First-principles data

r2SCAN+rVV10 gives P-421c Pd4Se(001) on Fm-3m Cu(100), fit 2 a work of separation per unit area of 3.58 J m-2, a minimum distance across the interface d_min of 2.45 Å and a contact potential difference V_CPD of 0.188 eV.
r2SCAN+rVV10 predicts that an aluminum(110) (Fm-3m)/Zr2InN(10-10) (P63/mmc) stack, coincidence cell 3 has a work of separation per unit area of 1.41 J m-2, a minimum distance across the interface d_min of 2.73 Å and a contact potential difference V_CPD of 0.207 eV.
r2SCAN+rVV10 predicts that copper(001) on a lanthanum oxyorthosilicate (−101) substrate has an interface spacing of 1.83 Å.
r2SCAN+rVV10 gives Fm-3m Cu(111) on P63mc CdBr2(0001) [4H polytype] a minimum distance across the interface d_min of 2.87 Å and a potential step due to the interface dipole of 0.567 eV.